According to DD-PBE0 on HSE06 geometries, a H interstitial defect neighboring the Al vacancy in AlN (charge -1, spin 1/2, about Cs symmetry, nucleus: Al with 4 N at 1.87 to 1.93 Å, 1.87 Å from the atom with the most spin, mean of 2 alike) (remark: the isotropic part lacks core polarization) has a ²⁷Al Fermi contact coupling A_iso of -27.3 MHz and a b(²⁷Al) = (A_∥ − A_iso)/2 of 0.90 MHz.

According to PBEsol on HSE06 geometries, interstitial Cu in α-Al2O3 in R-3c (charge +3, spin 1, about S6 symmetry, nucleus: Al with 6 O at 1.80 to 2.11 Å, 2.85 Å from the atom with the most spin, mean of 6 alike) (remark: the isotropic part lacks core polarization) has a ²⁷Al Fermi contact coupling A_iso of -1.90 MHz and a b(²⁷Al) = (A_∥ − A_iso)/2 of 0.50 MHz.